Computed values

Within DD-r2SCANH, a Cu substitutional on Sn in O4Sn2Ti (P42/mbc) (1 in every 8 substituted) is found to have a theoretical E_gap (HOMO-LUMO) of 0.000 eV.
Within r2SCANh, Cs2H6LiMn (P-3) is found to have a theoretical E_gap (HOMO-LUMO) of 2.054 eV and a largest on-site spin moment of 2.117 μB.
A Se substitutional on O in Ba4O3 (P-43m) (1 in every 12 substituted) was studied in Hartree-Fock, where its theoretical E_gap (HOMO-LUMO) equals 4.447 eV.
Within r2SCAN+D3(BJ), Cs2SnBr2Cl4 (I4/mmm) is found to have a theoretical E_gap (HOMO-LUMO) of 2.525 eV.
A Na substitutional on Sc in scheelite O4ScV (1 in every 4 substituted) was studied in HSE12, where its theoretical E_gap (HOMO-LUMO) equals 1.994 eV, its cell spin magnetic moment equals 2 μB and its largest on-site spin moment equals 0.688 μB.
Within DD-RSH-CAM, a P substitutional on S (next to 2 Ac, 1 La and 3 Rb) in AcLaRb2S4 (P2/m) (1 in every 16 substituted) is found to have a theoretical E_gap (HOMO-LUMO) of 2.040 eV, a cell spin magnetic moment of 1 μB and a largest on-site spin moment of 0.653 μB.
A neutral missing Mn atom (site 1 of 2) in Bi2MnSr (C2) (32-atom supercell) was studied in vdW-DF2 (remark: doubtful: the moment doesn't fit the electron count, so bands are partly filled on this k-mesh), where its theoretical E_gap (HOMO-LUMO) equals 0.000 eV.
Cr3FeMn2O8 (R-3m) was studied in GGA-PBEsol, where its theoretical E_gap (HOMO-LUMO) equals 0.027 eV.